{"formula": "OH-terminated disordered RuO₂ layer on Ru(0001) at 3.8 OH/nm², modelling native ruthenium oxide", "case": "tris(acetylacetonato)ruthenium adsorbed, 1.57 nm² cell", "xc": "r2SCAN+rVV10", "remark": "one patch of a glass that a learned potential made", "shortest distance from the molecule's C to the surface's Ru [Å]": 2.29, "shortest distance from the molecule's O to the surface's H [Å]": 1.86, "Δd/d_0 of the molecule's most elongated C-C bond upon adsorption [%]": 5, "net Bader charge of the adsorbed molecule [e]": 0.42}
{"formula": "clean Ru(0001) surface", "case": "bis(cyclopentadienyl)dimethylhafnium adsorbed on a full inhibitor layer of bis(dimethylamino)dimethylsilane (bound by SiMe2(NMe2)2 → SiC6H17N2* + ½ H2; 1.9 per nm²), less one molecule per cell,, 1.57 nm² cell", "xc": "r2SCAN+rVV10", "shortest distance from the molecule's C to the surface's Ru [Å]": 2.19, "Hf height of the precursor above the pristine layer's top heavy atom [Å]": -0.5, "net Bader charge of the adsorbed molecule [e]": -0.47}